Computed values

With r²SCAN+rVV10, we obtain for the (01-1) RuSn7Ag16Te8S16 surface in P1, no. 1 a surface energy of 0.4 J/m2.
With r2SCAN, we obtain for the (0001) Sn3Ir2 surface in P63/mmc, no. 194 a surface energy of 0.8 J/m2.
With r2SCAN, we obtain for the (01-11) In4Zr8CN3 surface in P-3m1, no. 164 a surface energy of 1.6 J/m2.
Calculations on the (310) ScBiO4 surface in I41md, no. 109 with r²SCAN+rVV10 (remark: may be polar) yield a surface energy of 1.4 J/m2.
With r2SCAN, we obtain for the (011) NiCoSi2 surface in P21/m, no. 11 (non-spin-polarized) a surface energy of 1.9 J/m2.
Calculations on the (120) Ta8CuAg3F48 surface in P-1, no. 2 with r²SCAN+D4 yield a surface energy of 0.2 J/m2.
Calculations on the (1-11) surface of Sr8Ta15NbO48 in P1 with r2SCAN yield a surface energy of 1.3 J/m2.
Calculations on the (01-12) Zn16AuY2 surface in R3m, no. 160 with r2SCAN yield a surface energy of 1.3 J/m2.
With r2SCAN, we obtain for the (101) Zr2SrN3 surface in Pnma, no. 62 a surface energy of 0.7 J/m2.
With PBEsol, we obtain for the (001) surface of Zr5N2 in C2/c a surface energy of 2.3 J/m2.
With r²SCAN+rVV10, we obtain for the (110) surface of Mg2ZnSeS2 in Cmc21 a surface energy of 0.6 J/m2.
With r2SCAN, we obtain for the (11-1) surface of NiIrO4 in P2/c a surface energy of 1.1 J/m2.
Calculations on the (10-11) surface of BaMg2P2 in P-3m1 with r²SCAN+rVV10 yield a surface energy of 0.6 J/m2.
With RPBE, we obtain for the (100) PtBiTe surface in P213, no. 198 a surface energy of 0.2 J/m2.
Calculations on the (101) Al2ZnMo surface in I4/mmm, no. 139 with r2SCAN yield a surface energy of 2.1 J/m2.
Calculations on the (001) CuK2Cl5 surface in I4mm, no. 107 with r²SCAN+rVV10 yield a surface energy of 0.3 J/m2.
Calculations on the (110) sodium orthoplumbate surface in P-1, no. 2 with r2SCAN yield a surface energy of 0.6 J/m2.
With r2SCAN, we obtain for the (10-11) CoFe4Th surface in P-6m2, no. 187 a surface energy of 2.1 J/m2.
With r²SCAN+rVV10, we obtain for the (001) defect stannite In2HgTe4 surface (remark: may be polar) a surface energy of 0.5 J/m2.
With r2SCAN, we obtain for the (210) OsV6Si surface in Pm-3, no. 200 a surface energy of 2.9 J/m2.
With r2SCAN, we obtain for the (104) MoMnN2 surface in Pbcm, no. 57 a surface energy of 2.3 J/m2.
With r2SCAN, we obtain for the (031) Pd5MnMg2 surface in Pbam, no. 55 a surface energy of 1.5 J/m2.
Calculations on the (101) tricalcium aluminate surface in I4/mmm, no. 139 with r²SCAN+rVV10 yield a surface energy of 1.2 J/m2.
With r2SCAN, we obtain for the (102) Co2PrAs2 surface in I4/mmm, no. 139 a surface energy of 1.0 J/m2.